DFT results

amorphous In-Ga-Zn oxide (In:Ga:Zn = 2:1:2), Zn atom (neighbours O at 1.94, 1.98, 2.04 and 2.18 Å; nearest metal In at 3.04 Å; 2.11 Å from the defect) at an O vacancy (charge +2; the missing O was bonded to 2 In, 1 Ga and 1 Zn; nearest metals Ga at 1.6 Å, Zn at 2.1 Å, In at 2.6 Å, In at 2.8 Å and Zn at 3.4 Å) by r2SCAN ΔSCF (remark: not checked against measurements; a learned potential made the glass; without the cell's charged background, about 0.2 eV higher per unit of positive charge) → Zn 2p core-level shift (CLS) from the mean Zn binding energy in the pristine film 0.40 eV
amorphous indium-zinc oxide (1:2 In:Zn), Zn atom (neighbours O at 1.96, 1.98, 2.12 and 2.23 Å; H at 1.81 Å; nearest metal Zn at 2.68 Å; 1.81 Å from the defect) at an O vacancy with one H 4.2 Å away (charge -1; as H on metal; the missing O was bonded to 2 In and 2 Zn; the metals nearest to the vacant site are In at 1.6 Å, Zn at 2.0 Å, Zn at 2.5 Å, In at 3.1 Å and Zn at 3.3 Å) by HSE06 ΔSCF on r2SCAN geometries (remark: not checked against measurements; a learned potential made the glass; it may ionize in a larger cell; metals trap two of the electrons, and in HSE06 such forms are almost never as stable as charge +1; without the cell's charged background, about 0.2 eV higher per unit of positive charge) → Zn 2p core-level shift (CLS) from the mean Zn binding energy in the pristine film -0.11 eV
amorphous gallium-zinc oxide (1:2 Ga:Zn), Zn atom (neighbours O at 1.89, 1.98 and 1.99 Å; nearest metal Zn at 2.72 Å; 2.09 Å from the defect) at an O vacancy (charge +2; the missing O was bonded to 1 Ga and 3 Zn; nearest metals Zn at 2.1 Å, Ga at 2.3 Å, Zn at 2.5 Å, Zn at 2.7 Å and Zn at 2.9 Å) by HSE06 ΔSCF on r2SCAN geometries (remark: not checked against measurements; a learned potential made the glass; includes a lasting rearrangement of the glass; without the cell's charged background, about 0.2 eV higher per unit of positive charge) → Zn 2p core-level shift (CLS) from the mean Zn binding energy in the pristine film 1.04 eV
amorphous SiO<sub>2</sub> film on amorphous InGaZnO<sub>4</sub>, Zn atom (bonded to 1 N at 1.91 Å and 3 O at 1.92 to 2.08 Å; bonded to the added N; 0.5 Å into the amorphous InGaZnO4 from the interface) at an O vacancy with added N (charge +1; 0.3 Å into the amorphous InGaZnO4 from the interface) in a stack by r2SCAN ΔSCF on HSE06 geometries (remark: atoms' shifts narrowly missed their lab check; one small model of the interface; includes a wider rearrangement of the stack) → Zn 2p binding energy shift relative to the average inside the defect-free amorphous InGaZnO<sub>4</sub> 0.30 eV